DFT results

DD-r2SCAN run on β-silicon nitride (P6_3/m), Bi(Si) defect, net spin 0 μB at charge -1 and 1 μB at charge -2 (remark: it has rearranged away from the named sites; such values missed their lab check) finished: vertical optical emission energy, conduction band to defect, charge -1 before capture = 0.47 eV, E_abs for electron photoemission to the conduction band from q = -2 (vertical) = 2.63 eV, Eem for hole capture at q = -2 (vertical, if radiative) = 4.32 eV, vertical photoionization energy for hole emission from charge state -1 = 6.48 eV
HSE06 run on monoclinic hafnium oxide, C(O)–H(i), on the O site with 3 Hf neighbours at a mean 2.08 Å, net spin 1 μB at charge +2 and 0 μB at charge +1 (remark: it has rearranged away from the named sites; one charge is never the lowest (negative U); such energies were too low in their lab check) finished: vertical optical emission energy, conduction band to defect, charge +2 before capture = 2.15 eV, E_abs for electron photoemission to the conduction band from q = +1 (vertical) = 4.43 eV
DD-r2SCAN run on wurtzite gallium nitride, Ge(N) defect, net spin 2 μB at charge +3 and 3 μB at charge +2 (remark: one charge is never the lowest (negative U); the same atoms are lower as another defect; the spin is unsure; such values missed their lab check) finished: vertical optical emission energy, conduction band to defect, charge +3 before capture = 0.82 eV, vertical photoionization energy for hole emission from charge state +3 = 2.87 eV
HSE06 run on 4H-silicon carbide, Cl(C) defect, on the hexagonal site of C, net spin 0 μB at charge +3 and 1 μB at charge +2, in a metastable form at charge +3 (remark: such energies were too low in their lab check) finished: vertical optical emission energy, conduction band to defect, charge +3 before capture = 1.02 eV, E_abs for electron photoemission to the conduction band from q = +2 (vertical) = 1.95 eV, Eem for hole capture at q = +2 (vertical, if radiative) = 1.19 eV, vertical photoionization energy for hole emission from charge state +3 = 2.12 eV